First-principles data

| Compound | Case | Functional | Remark | Shortest adsorbate–surface O–Ir distance [Å] | Shortest adsorbate–surface N–Ir distance [Å] | Maximum change in N–O bond length upon adsorption [Å] | Maximum change in N–N bond length upon adsorption [Å] |
|---|---|---|---|---|---|---|---|
| N2O adsorbed on the clean Ir(111) surface | coverage 0.98 per nm², intact | r2SCAN+rVV10 | at best metastable, as a reacted form is lower in r2SCAN+rVV10 | 2.04 | 1.98 | 0.158 | 0.070 |